RPBE on r2SCAN geometries gives Rh in solid solution in vanadium mononitride (VN) (space group P-6m2, No. 187) (rich limits from the elemental reference phases or the onset of spontaneous vacancy formation, neglecting secondary compound phases) (remark: the same calculation in r2SCAN missed its lab check) an equilibrium activation energy of diffusion by V vacancies, from its most stable site (V-rich) of 6.15 eV and an equilibrium activation energy of diffusion by V vacancies, from its most stable site (N-rich) of 4.20 eV.